Calculated properties

1. MnFeNi6 in P4/mmm: LDA mean atomic volume 10.3 Å3/atom
2. In₃GaAlSb₅ in Cm, #8, +3% biaxial strain in the (100) plane, other dimensions held: PET-OMat-S+D3(BJ) (machine-learned potential) E_strain 18.39 meV/atom, average of the two in-plane principal stresses (tension taken as positive) 2.793 GPa
3. Sr₃VCr₂O₉ in P6₃/mmc, #194: PBE+U largest local spin magnetic moment μ_spin 2.450 μB
4. TaWMo₂Te₈ in P3m1, #156: LDA density of electronic states g(E) within roughly 0.4 eV on either side of the Fermi level 0.269 states/eV per atom
5. Mo₂SeTe₃ in P3m1, #156, -1.5% biaxial strain in the (0001) plane: GGA-PBE electron band mass 0.44 m_0
6. Ge₇Si₅ in Cm, #8: Tersoff (force field) elastic Debye temperature θ_D 435.5 K
7. Mg₄As₂Te in P4/mmm, #123: GGA-PBEsol density of electronic states g(E) within roughly 0.2 eV on either side of the Fermi level 0.461 states/eV per atom
8. CuGaSeTe in I2₁2₁2₁, #24: LDA mean atomic volume 23.3 Å3/atom